Within GGA-PBEsol, AlGa3Ti2O10 (Cm) (remark: doubtful) is found to have a directional harmonic mean hole mass ⟨1/m_h*⟩⁻¹ of 1.155 m_0. Cu2ZnGeS2Se2 (P1) was studied in r²SCAN, where its atomic volume equals 20.1 Å3/atom. Within optB88-vdW, a neutral Ga vacancy (3-fold site) in Zr2Cu2Ga3 (P21/m) (28-atom cell) is found to have a DOS near E_F (about ±0.4 eV) of 0.510 states/eV per atom. the (110) Ag5Al4 surface (I4/mmm) (12.3 Å film) was studied in LDA (remark: doubtful), where its DOS near E_F (about ±0.2 eV) equals 0.317 states/eV per atom. the (100) Zn6S5Se surface (C2) (5.7 Å film) was studied in r²SCAN+SOC (remark: doubtful: it includes the strain energy of another functional's geometry), where its surface energy equals 0.58 J/m^2. Within r²SCAN, Cd_Ga (site 2 of 3) in Ga3Al3AsSb5 (P3m1) (1 in 12) is found to have a unit cell dimension a of 4.299 Å, a lattice parameter c of 21.18 Å, an avg. dopant–NN distance (4 neighbors) of 2.755 Å and a relative change in mean atomic volume of 0.616 %. Within LDA, a sheet of SnS (Cmc21) (1 layer) is found to have an ionization potential (IP) of 4.89 eV. In experiments on SnS (Pnma), the ionisation energy is 4.71 eV (single crystal, 300 K, XPS). the (110) HfRuCoAl surface (F-43m) (6.5 Å film) was studied in r²SCAN, where its calculated electronic band gap equals 0.00 eV.